Hf2CoNi6, slab cut parallel to the (001) plane, thickness ≈ 12 Å, indices referred to the ordered cell by WC => magnetization M 0.2 Bohr magnetons per atom
Ga2V2O7 (C2/m) by DFT-LDA => magnetization M 0.2 Bohr magnetons per atom
Mg2Sc2MnS6, slab cut parallel to the (110) plane, thickness ≈ 10 Å, indices referred to the ordered cell, Se substituted for the outermost S by HISS => magnetization M 0.5 Bohr magnetons per atom
CaMn2NP (Cmcm, orthorhombic), (1 0 0) surface plane, 3.6 Å thick by HSE => magnetization M 2.0 Bohr magnetons per atom
MnSbSe2Br (Pnma, orthorhombic) by r²SCAN (remark: not the ground state) => magnetization M 1.0 Bohr magnetons per atom
HoVO4 (I41/a, tetragonal) by GGA-PBEsol => magnetization M 0.7 Bohr magnetons per atom
Mg2Sc2Co (I4/mmm, tetragonal), (1 0 1) surface plane, 12.3 Å thick by r²SCAN => magnetization M 0.1 Bohr magnetons per atom
CuNiO2 (C2/m), (100) surface, 12.1 Å film by TASK => magnetization M 0.7 Bohr magnetons per atom
Co6NiAgCu4 (Cm) by GGA-PBEsol => magnetization M 0.9 Bohr magnetons per atom
FeNb2O6 (C2/m), (010) surface, 7.5 Å film by r²SCAN => magnetization M 0.4 Bohr magnetons per atom
Ni3In (P63/mmc), (0001) surface, 6.2 Å film by r²SCAN => magnetization M 0.4 Bohr magnetons per atom
GdP, slab cut parallel to the (001) plane, thickness ≈ 8 Å, La substituted for the outermost Gd by GGA-PBEsol => magnetization M 1.2 Bohr magnetons per atom
IrPt7Ni2 (Cm, monoclinic) by r²SCAN => magnetization M 0.3 Bohr magnetons per atom
CoNi4 (I4/m, tetragonal), (1 1 0) surface plane, 7.8 Å thick by HISS (remark: doubtful: the cells may be in different spin or electronic states, so their differences needn't come from the stated change) => magnetization M 1.1 Bohr magnetons per atom
FeIrMnAl (F-43m, cubic) by DFT-LDA => magnetization M 0.7 Bohr magnetons per atom
Fe5Zn (Cmmm, orthorhombic), (0 1 0) surface plane, 11.8 Å thick by MS-PBEl => magnetization M 2.1 Bohr magnetons per atom
YCoSb2 (P4/nmm, tetragonal) by HSE => magnetization M 0.5 Bohr magnetons per atom
C15 LaCo2 (Fd-3m) by DFT-LDA => magnetization M 0.4 Bohr magnetons per atom
Co2Ag2Cu (C2/m, monoclinic), (0 0 1) surface plane, 5.5 Å thick by r²SCAN => magnetization M 0.8 Bohr magnetons per atom
Hf8FeCoZn2 (I4/mmm) by r2SCAN+rVV10 => magnetization M 0.1 Bohr magnetons per atom
MgLu2Ni9 (R3m, rhombohedral) by r²SCAN (remark: doubtful) => magnetization M 0.2 Bohr magnetons per atom
Li2NiO2 (P-3m1), (0001) surface, 14.8 Å film by HSE => magnetization M 0.4 Bohr magnetons per atom
Ti2CoAl (R3m, rhombohedral) by GGA-PBEsol => magnetization M 0.0 Bohr magnetons per atom
HoCu2Si2 (I4/mmm, tetragonal) by HSE => magnetization M 0.8 Bohr magnetons per atom